When TiSi (Cmmm) (at 5 GPa) is calculated with WC, the density of electronic states g(E) within roughly 0.2 eV on either side of the Fermi level is 0.509 states/eV per atom. When titanium aluminide (TiAl) (P4/nmm) (+3% strain along the [110] axis, no transverse cell relaxation) is calculated with RPBE, the density of electronic states g(E) within roughly 0.2 eV on either side of the Fermi level is 1.026 states/eV per atom and the uniaxial normal stress (compression negative) is 3.757 GPa. We ran DFT (PBEsol) on WAl2 (Fm-3m) and found that its density of electronic states g(E) within roughly 0.2 eV on either side of the Fermi level is 1.134 states/eV per atom and its average Fermi velocity is 3.830 10⁵ m/s. We ran DFT (PBE) on CrN2Zr (P-6m2) (remark: not the ground state) and found that its density of electronic states g(E) within roughly 0.2 eV on either side of the Fermi level is 0.458 states/eV per atom, its average Fermi velocity is 4.040 10⁵ m/s, its spin polarisation of the electronic states near the Fermi level is 19.11 % and its maximum atom-resolved spin moment is 2.774 μB. When gold (Au) (Im-3m) is calculated with rSCAN (remark: doubtful), the density of electronic states g(E) within roughly 0.2 eV on either side of the Fermi level is 0.272 states/eV per atom. When Fe2PBr (R3m) is calculated with DFT (PBE), the density of electronic states g(E) within roughly 0.2 eV on either side of the Fermi level is 1.083 states/eV per atom, the average Fermi velocity is 1.271 10⁵ m/s, the spin polarisation of the electronic states near the Fermi level is -69.06 % and the maximum atom-resolved spin moment is 2.930 μB. We ran DFT (PBE) on tetragonal CrB (I41/amd) (-0.5% uniaxial strain along [100]) and found that its density of electronic states g(E) within roughly 0.2 eV on either side of the Fermi level is 0.511 states/eV per atom. When ordered Ta0.5Nb0.5Co2 (F-43m) (FM state) is calculated with AM05, the density of electronic states g(E) within roughly 0.2 eV on either side of the Fermi level is 1.460 states/eV per atom and the spin polarisation of the electronic states near the Fermi level is -9.83 %. When PtSi4Ta3 (Pm) is calculated with DFT (PBEsol), the density of electronic states g(E) within roughly 0.2 eV on either side of the Fermi level is 0.501 states/eV per atom. When WGeSi (I4mm) is calculated with DFT (PBEsol), the density of electronic states g(E) within roughly 0.2 eV on either side of the Fermi level is 0.177 states/eV per atom and the average Fermi velocity is 4.765 10⁵ m/s. We ran DFT (PBE) on BInSb2 (P-4m2) (remark: doubtful) and found that its density of electronic states g(E) within roughly 0.2 eV on either side of the Fermi level is 0.140 states/eV per atom. When a two-dimensional structure of PtSe2Te2Ti (+1% uniaxial strain along the shortest lattice vector) is calculated with DFT (PBEsol), the density of electronic states g(E) within roughly 0.2 eV on either side of the Fermi level is 0.334 states/eV per atom, the E_strain is 0.392 meV/atom and the σ2D (uniaxial, tensile positive) is 0.451 N/m. When zirconium diantimonide (ZrSb2) (Fddd) ((100) in-plane biaxial strain of -0.75%) is calculated with DFT (PBE), the density of electronic states g(E) within roughly 0.2 eV on either side of the Fermi level is 0.655 states/eV per atom and the avg. in-plane stress (+ = tension) is -1.283 GPa. When Si4TiW (Amm2) is calculated with rSCAN, the density of electronic states g(E) within roughly 0.2 eV on either side of the Fermi level is 0.535 states/eV per atom. When O2RhS2Sr2 (Imm2) (+3% biaxial strain in (001), no Poisson relaxation) is calculated with DFT (PBE), the density of electronic states g(E) within roughly 0.2 eV on either side of the Fermi level is 0.551 states/eV per atom, the spin polarisation of the electronic states near the Fermi level is -58.32 %, the maximum atom-resolved spin moment is 0.453 μB, the E_strain is 18.01 meV/atom and the avg. in-plane stress (+ = tension) is 4.769 GPa. When Ag2BiInSb2 (R3m) is calculated with DFT (PBE) (remark: doubtful), the density of electronic states g(E) within roughly 0.2 eV on either side of the Fermi level is 0.287 states/eV per atom. We ran DFT-LDA on Ba2Ru2N3F3 (Fmm2) (+0.8% uniaxial strain along [100]) and found that its density of electronic states g(E) within roughly 0.2 eV on either side of the Fermi level is 0.197 states/eV per atom. When MoN2Zr (R-3m) (pressurized to 10 GPa) is calculated with DFT (PBEsol), the density of electronic states g(E) within roughly 0.2 eV on either side of the Fermi level is 0.507 states/eV per atom and the average Fermi velocity is 5.134 10⁵ m/s. When delta-AuSn (P63/mmc) (at 1 GPa) is calculated with revTPSS, the density of electronic states g(E) within roughly 0.2 eV on either side of the Fermi level is 0.318 states/eV per atom and the average Fermi velocity is 11.40 10⁵ m/s. We ran DFT (PBE) on OPbS (P4/nmm) (in the MoOS lattice) and found that its density of electronic states g(E) within roughly 0.2 eV on either side of the Fermi level is 0.529 states/eV per atom. We ran DFT (PBEsol) on ordered Ta0.25Nb0.75C (C2/m) and found that its density of electronic states g(E) within roughly 0.2 eV on either side of the Fermi level is 0.355 states/eV per atom. When Ni2Cu3 (C2/m) (+2.4% biaxial strain in the (001) plane) is calculated with DFT (PBE) (remark: doubtful), the density of electronic states g(E) within roughly 0.2 eV on either side of the Fermi level is 0.779 states/eV per atom. We ran LAK on CNVW (R3m) and found that its density of electronic states g(E) within roughly 0.2 eV on either side of the Fermi level is 0.414 states/eV per atom and its average Fermi velocity is 4.731 10⁵ m/s. We ran DFT-LDA on CCrHf (P3m1) and found that its density of electronic states g(E) within roughly 0.2 eV on either side of the Fermi level is 1.098 states/eV per atom, its average Fermi velocity is 1.653 10⁵ m/s and its maximum atom-resolved spin moment is 0.000 μB.